Simulation summary

Crystal; Symmetry; Case; Theory; Density of states within about 0.4 eV of the Fermi level [states/eV per atom]
NiPd2Si4; C2/m, monoclinic; -; r2SCAN-L; 0.317
ordered Ta0.2Nb0.8C; R-3m, rhombohedral; neutral missing carbon atom (site 2 of 3), 40 atoms/cell; PBEsol; 0.367